First-principles data

According to GGA-PBEsol, triclinic Cd2MgZn3Se6 (cadmium magnesium zinc selenide) (P1) has a calculated band gap of 1.09 eV.